DFT results

## PbSSe2TeZn3 in Cm
PBEsol+D3 results
remark: doubtful
harmonic mean of the directional hole effective masses: 0.720 m0

## AlBGaP3 in Imm2
r2SCAN meta-GGA results
harmonic mean of the directional hole effective masses: 0.289 m0

## Cd2Mg5O7 in R3m
DFT (PBEsol) results
harmonic mean of the directional hole effective masses: 0.904 m0

## Be2Cd2HgSe5 in R3m
DFT (PBEsol) results
remark: doubtful: the gap is so narrow that the bands may be inverted
harmonic mean of the directional hole effective masses: 0.132 m0

## ordered ZnSe0.25Te0.75 in Pmm2
r²SCAN+D4 results
remark: doubtful
harmonic mean of the directional hole effective masses: 0.253 m0

## AgAlS4Sn in I-4
DFT-LDA results
harmonic mean of the directional hole effective masses: 0.444 m0
modulus of rigidity (Hill average): 20.14 GPa
Hill Young's modulus EH: 51.82 GPa
C11: 56.45 GPa
C12: 25.04 GPa

## CdLiRbS2 in P3m1
DFT-LDA results
harmonic mean of the directional hole effective masses: 0.586 m0

## HfZr2SnO8 in P-42m
r²SCAN+D3(BJ)-ATM results
remark: doubtful
harmonic mean of the directional hole effective masses: 2.079 m0

## Au3Bi2KRb2 in R-3m
r2SCAN meta-GGA results
harmonic mean of the directional hole effective masses: 0.434 m0
modulus of rigidity (Hill average): 6.82 GPa
Hill Young's modulus EH: 18.21 GPa
C11: 28.21 GPa
C12: 10.46 GPa

## InGa2AlO6 in P1
DFT (PBEsol) results
remark: doubtful
harmonic mean of the directional hole effective masses: 2.406 m0

## Sc4AlN5 in I4/m
r2SCAN meta-GGA results
harmonic mean of the directional hole effective masses: 0.385 m0
modulus of rigidity (Hill average): 163.7 GPa
Hill Young's modulus EH: 392.9 GPa
C11: 422.1 GPa
C12: 119.8 GPa

## BaF6Pt in R-3m
DFT-LDA results
remark: doubtful
harmonic mean of the directional hole effective masses: 6.589 m0

## Al2As5Ga2In in R3m
optB88-vdW results
harmonic mean of the directional hole effective masses: 0.126 m0

## KPb2RbS3 in Cm
BEEF-vdW results
harmonic mean of the directional hole effective masses: 0.646 m0

## BiBr6CsNa2 in R3
DFT (PBEsol) results
harmonic mean of the directional hole effective masses: 2.680 m0
modulus of rigidity (Hill average): 4.64 GPa
Hill Young's modulus EH: 12.45 GPa
C11: 19.42 GPa
C12: 11.54 GPa

## ordered Mg0.75Zn0.25Se in I-42m
r²SCAN+rVV10+SOC results
harmonic mean of the directional hole effective masses: 0.471 m0

## Li4NCl in R-3m, -0.5% biaxial strain in the (0001) plane
rev-vdW-DF2 results
remark: doubtful
harmonic mean of the directional hole effective masses: 0.975 m0

## InKSe4TaTl in I222
DFT (PBEsol) results
remark: doubtful
harmonic mean of the directional hole effective masses: 0.844 m0

## BaFeOS in P21/m
r2SCAN meta-GGA results
harmonic mean of the directional hole effective masses: 5.191 m0
highest Gamma-point phonon wavenumber of the calculated cell: 667.5 cm^-1
max. atomic spin moment ms: 3.137 Bohr magnetons

## BaMg2O8P2 in R-3
r²SCAN+D4 results
harmonic mean of the directional hole effective masses: 2.168 m0

## AlB3N3P in Cm
GFN1-xTB (tight binding) results
remark: doubtful
harmonic mean of the directional hole effective masses: 0.499 m0

## Mg2Nb2S7 in C2/m
MS1 results
harmonic mean of the directional hole effective masses: 0.936 m0

## HgPb3SeTe3 in Amm2
BLYP results
remark: doubtful: it relaxed to a cell whose proportions differ from the given one's by over 8%
harmonic mean of the directional hole effective masses: 0.320 m0

## AlGaSe3 in Cc
DFT (PBEsol) results
remark: doubtful
harmonic mean of the directional hole effective masses: 0.488 m0

## GeLi2S4Sn in I-42m
OFR2 results
harmonic mean of the directional hole effective masses: 1.044 m0

## MgSc2O4 in Cmce
optB88-vdW results
remark: doubtful
harmonic mean of the directional hole effective masses: 2.134 m0

## ScBi3Se2Te4 in Pm
r²SCAN+D3(BJ) results
remark: doubtful
harmonic mean of the directional hole effective masses: 0.936 m0

## HLaTe2 in P21/m
r²SCAN+D3(BJ) results
remark: doubtful
harmonic mean of the directional hole effective masses: 0.720 m0

## HgK2Te2 in I4/mmm
PBEsol+D3(BJ) results
harmonic mean of the directional hole effective masses: 0.630 m0

## CaN2Si in I-42d
r2SCAN meta-GGA results
harmonic mean of the directional hole effective masses: 1.313 m0

## N2SiZn in R-3m, +0.8% [0001] uniaxial strain
PBEsol+D3(BJ) results
harmonic mean of the directional hole effective masses: 0.646 m0

## Cl6Na2PbSr in R3
TASK results
remark: doubtful
harmonic mean of the directional hole effective masses: 6.953 m0